| Crystal | Symmetry | System | Theory | Strain energy per atom [meV atom⁻¹] | Mean in-plane normal stress in the tension-positive convention [GPa] |
|---|---|---|---|---|---|
| tetragonal NiSi3P4 | No. 121 | biaxially strained by -4.5% in the (001) plane | DFT-LDA | 42.98 | -9.352 |